AgMo7 (P4/mmm), neutral molybdenum vacancy (V_Mo) (site 2 of 3), 32-atom supercell by r2SCAN+rVV10 -> mean density of states in a window of roughly ±0.4 eV centred on EF 0.820 states/eV per atom
(100)-oriented CdSrBaAs2 surface (Cmc21), 4.5 Å thick film by HSE06 -> calculated lowest direct band-gap energy E_dir 1.357 eV
ordered Rb2Se0.5Te0.5 (R-3m), neutral selenium vacancy (V_Se), 24-atom supercell by r2SCAN -> calculated largest energy gap near the Fermi level 1.518 eV, calculated ε(lowest unoccupied) − ε(highest occupied) 0.642 eV
SnNiCuAg (Ama2), copper-site palladium (Pd_Cu), 1 of 8 replaced by r2SCAN -> mean density of states in a window of roughly ±0.4 eV centred on EF 0.415 states/eV per atom
ordered Zr2.5Ti2.5Ge3 (Amm2), germanium-site arsenic (As_Ge) (site 1 of 4), 1 of 12 replaced by BEEF-vdW -> mean density of states in a window of roughly ±0.4 eV centred on EF 0.670 states/eV per atom
Ru2Ni3PtAl6 (P4/mmm), Ge substituting for Al (site 1 of 3), 16.7% Ge by PBEsol -> mean density of states in a window of roughly ±0.4 eV centred on EF 0.428 states/eV per atom
WB2 (R-3m), (10-11) surface, 12.3 Å film by PBEsol -> mean density of states in a window of roughly ±0.2 eV centred on EF 0.296 states/eV per atom
VHf2C3 (P-3m1), carbon-site nitrogen (N_C) (next to 3 Hf and 3 V), 1 of 12 replaced by PBEsol+DMFT -> largest persistent d-electron local moment in the paramagnet 0.264 μB, maximum short-time (τ = 0) d-shell moment 1.763 μB
Al3Co4Fe (P4/mmm), neutral iron vacancy (V_Fe), 32 atoms per supercell, pure elements as reference by PBEsol -> ΔEf 2.28 eV
(110)-oriented Ga3Ni2Mn surface (P4/mmm), 5.8 Å thick film by r2SCAN -> ⟨dNN⟩ 2.482 Å, film thickness t from the outermost nuclear positions 4.535 Å, minimum nearest-neighbour distance 2.368 Å
NbTi4N4 (I4/m) by r2SCAN -> mean density of states in a window of roughly ±0.2 eV centred on EF 0.445 states/eV per atom
Al2Ga6N5P3 (Pm), neutral gallium vacancy (V_Ga) (site 4 of 6), 32-atom supercell by PBEsol -> calculated ε(lowest unoccupied) − ε(highest occupied) 0.000 eV